First-principles data

Within hybrid DFT (HSE06), a C-for-Si substitution complexed with an Al-for-Si substitution in alpha-quartz silicon(IV) oxide (charge 0, spin 1/2, about C1 symmetry, nucleus: O with 1 Si at 1.66 Å, with the most spin) is found to have a principal ¹⁷O hyperfine value (smallest in size) of 95.2 MHz, a principal ¹⁷O hyperfine value (middle in size) of 96.8 MHz, a principal ¹⁷O hyperfine value (largest in size) of -309 MHz and a core-polarization part of the isotropic ¹⁷O hyperfine coupling of 113 MHz. Within PBE0-D3(BJ)//ωB97X-D3(BJ), the gas-phase dissociation InMe2(NEtMe) → InMe2 + NEtMe (remark: not checked against measurements) is found to have a bond dissociation energy at 0 K of 2.51 eV. The reaction TaCl5 → TaCl4* + Cl* on bare (110) face of tungsten (1.13 nm² supercell) was studied in optB88-vdW//r2SCAN+rVV10 (remark: not checked against measurements), where its reaction energy (from the separated reactants to the adsorbed products, with the surface annealed) equals -4.81 eV. CF2 adsorbed at the bare (0001) face of α-Al2O3 (intact molecule, surface coverage 0.73 nm^-2) was studied in ωB97M-V//r2SCAN+rVV10 (remark: not checked against measurements; at best metastable, as a reacted form is lower in r2SCAN+rVV10), where its adsorption energy (negative if bound) equals -1.07 eV.